Computed values

When CsRbAgSbCl6 [F-43m, No. 216] is calculated with r2SCAN (remark: doubtful: the cell and its end members may not have kept one structure), the mixing energy relative to Cs2AgSbCl6 and Rb2AgSbCl6 in the Fm-3m structure is 0.402 meV atom⁻¹.